DFT results

We ran OFR2 on Cu4ScInAl2Se8 in Amm2 (remark: doubtful: it includes the strain energy of another functional's geometry) and found that its formation energy is -0.71 eV per atom.
When a lead substitutional on silicon (Pb_Si) in yttrium copper silicide YCuSi in P4/nmm, no. 129 (1 of 8 replaced) is calculated with MS1 (remark: doubtful: it includes the strain energy of another functional's geometry), the substitution energy is 0.56 eV.
When a (100) slab of lanthanum cobalt germanide LaCoGe3 in I4mm, no. 107 (slab thickness = 6.5 Å) is calculated with r2SCAN, the density of states within about 0.2 eV of the Fermi level is 0.478 states/eV per atom.
When a (100) slab of barium manganese phosphide BaMnP in P4/nmm, no. 129 (slab thickness = 3.8 Å) is calculated with HSE06, the magnetic moment is 1.21 μB per atom.
When Ti substituting for Mn in B2 MnPd in Pm-3m (1 in 16) is calculated with PBEsol (remark: not the ground state), the density of states within about 0.4 eV of the Fermi level is 0.675 states/eV per atom, the spin polarisation near the Fermi level is -41.47 %, the net spin moment of the cell is 64.84 μB and the largest spin moment on one atom is 3.969 μB.
When Ti4InGeC2 in P-6m2 is calculated with HSE06, the density of states within about 0.4 eV of the Fermi level is 0.300 states/eV per atom.
When a chlorine substitutional on oxygen (Cl_O) in calcium zirconium oxide CaZrO3 in R-3, no. 148 (1 of 18 replaced) is calculated with HSE06, the calculated widest gap near the Fermi level is 5.374 eV and the calculated gap between filled and empty levels is 0.000 eV.
When the neutral sulfur vacancy (V_S) (6-fold site) in Sr4GeS5 in I4, no. 79 (40-atom host supercell, chemical potentials taken from the elemental phases) is calculated with PBEsol, the formation energy is 4.14 eV.
We ran vdW-DF3-opt2 on the strontium silver selenide SrAg5Se4 in Immm, no. 71 and found that its density of states within about 0.4 eV of the Fermi level is 0.401 states/eV per atom.
When Sc8Te3Se5 in Imm2, no. 44 is calculated with PBEsol, the volume is 21.5 Å³ per atom.
When the (100) surface of HfCoSi in I4/mmm (3.7 Å film) is calculated with mBEEF, the density of states within about 0.2 eV of the Fermi level is 1.162 states/eV per atom.
We ran PET-MAD-S 1.6 (machine-learned potential) on the Ba-Sr-Mg compound Ba3Sr5Mg in Imm2, no. 44 and found that its transverse speed of sound in a polycrystal is 1.491 km/s and its elastic Debye temperature is 131.4 K.
When a (100) slab of Ir-Pt compound IrPt3 in P4/nmm, no. 129 (slab thickness = 6.9 Å) is calculated with HSEsol, the work function is 5.10 eV.
When a (001) film of calcium lanthanum silicide CaLaSi2 (~13 Å thick, indexed on the ordered crystal's axes, outermost Si replaced by Ge) is calculated with OFR2, the work function is 3.71 eV.
We ran WC on a (110) slab of Pd-Au-Zn compound Pd2AuZn in Fm-3m, no. 225 (slab thickness = 6.6 Å) and found that its density of states within about 0.2 eV of the Fermi level is 0.289 states/eV per atom.
When a (110) film of ruthenium boride RuB2 (with a thickness of about 7 Å) is calculated with LDA, the density of states within about 0.2 eV of the Fermi level is 0.345 states/eV per atom.
When a (001) film of yttrium manganese germanide YMnGe (~14 Å thick, indexed on the ordered crystal's axes, outermost Y replaced by Mg) is calculated with PBEsol, the magnetic moment is 0.61 μB per atom.
We ran HSE06 on a (110) slab of Zr-Ta-Ru compound ZrTaRu in I4mm, no. 107 (slab thickness = 11.3 Å) (remark: doubtful: it includes the strain energy of another functional's geometry) and found that its surface energy is 2.47 J/m².
We ran HSE06+D3(BJ) on a sheet of TeAsCl in P3m1, no. 156 (1-layer slab) and found that its electron effective mass is 0.17 electron masses.
When the magnesium tin selenide Mg3SnSe4 in I-42m, no. 121 is calculated with GW (G0W0 from r²SCAN), the calculated widest gap near the Fermi level is 1.990 eV and the calculated gap between filled and empty levels is 1.990 eV.
When the neutral germanium vacancy (V_Ge) (site 2 of 4) in Sn3Ge2Si2 in P1, no. 1 (28-atom host supercell, chemical potentials taken from the elemental phases) is calculated with PBEsol (remark: doubtful: a label or description may not fit the structure that was computed), the formation energy is 1.02 eV.
We ran PBEsol on the Cs-Mg-Cd-Bi compound Cs2MgCdBi2 in P-4m2, no. 115 and found that its density of states within about 0.4 eV of the Fermi level is 0.096 states/eV per atom.
We ran rVV10 on a neutral S vacancy in USAs in P4/nmm (24-atom cell, from the pure elements) (remark: doubtful: it includes the strain energy of another functional's geometry) and found that its formation energy is 4.59 eV.
We ran HSE06 on a (101) slab of Zr-Fe-Au compound Zr3Fe2Au in P4/mmm, no. 123 (slab thickness = 8.9 Å) and found that its work function is 3.64 eV.
When a neutral I vacancy (site 1 of 4) in CdI3 in C2 (32-atom cell) is calculated with DD-r²SCANH, the calculated widest gap near the Fermi level is 1.649 eV, the calculated gap between filled and empty levels is 0.412 eV, the net spin moment of the cell is 1 μB and the largest spin moment on one atom is 0.222 μB.
We ran HSE03 on the neutral tellurium vacancy (V_Te) (next to 4 Zn) in HgZn3STe3 in Amm2, no. 38 (32-atom host supercell) and found that its calculated widest gap near the Fermi level is 0.744 eV and its calculated gap between filled and empty levels is 0.744 eV.
We ran r²SCAN+rVV10 on a sheet of Ge2PtSe2Te2 in C2/m, no. 12 (1-layer slab) and found that its electron affinity is 4.68 eV.
When honeycomb layered Na3SbCo2O6 is calculated with HISS, the magnetic moment is 0.50 μB per atom.
When the La-Au-Ag-Ga compound LaAu4AgGa2 in R-3m, no. 166 is calculated with r2SCAN, the lattice constant a is 4.448 Å and the lattice constant c is 28.12 Å.
When the Nb-Ir compound NbIr in P21/m, no. 11 is calculated with r2SCAN, the calculated band gap is 0.00 eV. In experiments on NbIr (phase not stated), the band gap is 0 eV (a metal, no gap).
We ran rVV10 on a bismuth substitutional on tin (Bi_Sn) (next to 4 S and 2 Se) in Hf2Sn2S7Se in Pm, no. 6 (1 of 4 replaced) and found that its calculated gap between filled and empty levels is 0.000 eV.
When the (101) surface of Zr4IrPt in P4/mcc (4.2 Å film) is calculated with SG4, the density of states within about 0.2 eV of the Fermi level is 1.262 states/eV per atom.